1. H loss from cyclo[CH2CH2CH2CHCH]* to the surface, giving cyclo[CH2CH2CHCHCH]* + H*, on Mo(321): r²SCAN+rVV10//rev-vdW-DF2 (remark: not checked against measurements) reaction energy (each species adsorbed separately) -0.68 eV
2. NH(ads) + O(ads) → OH(ads) + N(ads) on Al/Rh-terminated RhAl(110): optB88-vdW//rev-vdW-DF2 (remark: not checked against measurements) reaction energy (each species adsorbed separately) 1.05 eV
3. reaction Ti(CH3CH(CH3)O)3(NH2)* → Ti(CH3CH(CH3)OH)(CH3CH(CH3)O)2(NH)* on N/Ti-terminated TiN(100): r²SCAN+rVV10//rev-vdW-DF2 (remark: this method puts whole depositions too far uphill) reaction energy (each species adsorbed separately) 1.78 eV
4. amorphous Si2N2O slab bearing NH2 (1.7 nm⁻²), OH (3.4 nm⁻²) and NH (3.4 nm⁻²), reaction O-H* + BCl3 → O-BCl2* + HCl, A = 1.18 nm² per cell: rev-vdW-DF2//r²SCAN+rVV10 (remark: not checked against measurements; its edge-sharing tetrahedra may be unusually reactive; one patch of a glass that a learned potential made; the slab has a lower form) reaction energy (from the separated reactants to the separated products) -0.74 eV